Calculated properties

Compound	Case	Method	Mean qB(Be) [e]	Mean qB(Hf) [e]	Mean qB(Zr) [e]	Mean qB(O) [e]
Be-substituted Pbca Hf0.5Zr0.5O2 (antipolar orthorhombic), Be/(all cations) = 3.12%, compensating O vacancy site fraction = 1.56%	in-plane lattice fixed to the polar phase's (001) plane at -2% biaxial strain, most stable orientation of this phase, one Zr16Hf15BeO63 special quasirandom structure	r²SCAN+rVV10	1.76	2.73	2.69	-1.36